Calculations on the Au₂Ag₇(101̄0) surface (P6̄2m) (6.9 Å thick layer) with HSE12s (remark: doubtful) yield a density of electronic states g(E) within roughly 0.2 eV on either side of the Fermi level of 0.277 states/eV per atom.
With DFT (PBEsol), we obtain for the SrPd₂Bi(010) surface (Pna2₁) (9.7 Å thick layer) a density of electronic states g(E) within roughly 0.2 eV on either side of the Fermi level of 0.544 states/eV per atom.
With HSE06 hybrid DFT, we obtain for the Ba₄Sr₄Ca₅(101) surface (I4/m) (11.0 Å thick layer) a density of electronic states g(E) within roughly 0.2 eV on either side of the Fermi level of 1.132 states/eV per atom.
Calculations on a (100) surface slab of MgAg₂Cu (thickness ≈ 10 Å, indexed as {110} in the underlying tetragonal cell, Pd substituted for the outermost Ag) with DFT (PBEsol) (remark: doubtful) yield a density of electronic states g(E) within roughly 0.2 eV on either side of the Fermi level of 0.305 states/eV per atom.
With r²SCAN+D3(BJ)-ATM, we obtain for the Mg₂NbPd₃(110) surface (P4/mmm) (10.3 Å thick layer) (remark: doubtful) a density of electronic states g(E) within roughly 0.2 eV on either side of the Fermi level of 0.482 states/eV per atom.
With HISS, we obtain for a (001) surface slab of Li₂CuSn₂ (around 10 angstroms thick, outermost lithium swapped out for indium) (remark: doubtful) a density of electronic states g(E) within roughly 0.2 eV on either side of the Fermi level of 0.367 states/eV per atom.
With HSE06 hybrid DFT, we obtain for the CaPdCuGa(112̄0) surface (R3m) (4.3 Å thick layer) a density of electronic states g(E) within roughly 0.2 eV on either side of the Fermi level of 0.225 states/eV per atom.
With HSE06 hybrid DFT, we obtain for the La₂NiGaSi₂(100) surface (Imm2) (4.1 Å thick layer) a density of electronic states g(E) within roughly 0.2 eV on either side of the Fermi level of 0.533 states/eV per atom.